Computed values

* Pd3Se2 [R32], (01-12) surface: RPBE RPBE ΔE<sub>ads</sub>(*H) 0.38 eV, ΔE<sub>ads</sub>(OH) at the RPBE level 1.01 eV, E<sub>ads</sub>(H) − E<sub>ads</sub>(OH) (RPBE) -0.63 eV
* D03-ordered Fe<sub>3</sub>Co (110), slab: large: RPBE RPBE ΔE<sub>ads</sub>(*H) -0.56 eV, RPBE ΔE<sub>ads</sub>(*N) -0.72 eV, RPBE adsorption energy of H relative to that of N 0.16 eV
* Au2ZnGa2 [P63/mmc], (10-10) surface: RPBE (remark: relaxed again to a volume 9% larger than its try's) RPBE ΔE<sub>ads</sub>(*H) 0.29 eV
* MgAl2SiN4 [Pmn21]: RPBE (remark: +0.30 eV on another face) RPBE ΔE<sub>ads</sub>(*H) -0.68 eV
* Sc<sub>5</sub>SbTe<sub>4</sub> [I4/m]: RPBE RPBE ΔE<sub>ads</sub>(*H) 0.15 eV
* YPd<sub>5</sub>Te (001) [P4/mmm]: RPBE RPBE ΔE<sub>ads</sub>(*H) -0.39 eV, RPBE ΔE<sub>ads</sub>(*S) -0.866 eV, RPBE adsorption energy of H relative to that of S 0.48 eV
* CaPt5 [P6/mmm], (10-10) surface: RPBE RPBE ΔE<sub>ads</sub>(*H) -0.67 eV, ΔE<sub>ads</sub>(CH<sub>3</sub>) at the RPBE level 0.25 eV, E<sub>ads</sub>(H) − E<sub>ads</sub>(CH<sub>3</sub>) (RPBE) -0.92 eV
* Zr<sub>2</sub>Ge [I4/mcm]: RPBE RPBE ΔE<sub>ads</sub>(*H) -0.916 eV